Crystal	Space group	Case	Functional	Voronoi spin population of the atom [electrons]
HfZrO4	Pc	N on O's site next to a vacancy of O, polar orthorhombic phase, Hf and Zr in alternate (001) planes, charge 0, spin 1/2, on the O site with 1 Hf and 2 Zr at a mean 2.11 Å and the O site with 2 Hf and 2 Zr at a mean 2.19 Å, about C1 symmetry, nucleus: Hf with 6 O at 2.06 to 2.27 Å and 1 N at 2.15 Å, 6.39 Å from the atom with the most spin	DD-PBE0 on HSE06 geometries	0.010
baddeleyite-type HfO₂	-	C substitutional on O neighboring a Sc substitutional on Hf, charge 0, spin 1/2, on the O site with 3 Hf at a mean 2.08 Å, about C1 symmetry, nucleus: Sc with 6 O at 2.11 to 2.22 Å and 1 C at 2.29 Å, part of the defect, 2.29 Å from the atom with the most spin	PBEsol on HSE06 geometries	0.011
4H-SiC	P63mc	Be on Si's site next to S on C's site, 4H polytype, charge +1, spin 1/2, on the hexagonal site of Si and the quasi-cubic site of C, about C1 symmetry, nucleus: Si with 4 C at 1.87 to 1.90 Å, 1.87 Å from the atom with the most spin	r2SCAN on HSE06 geometries	0.004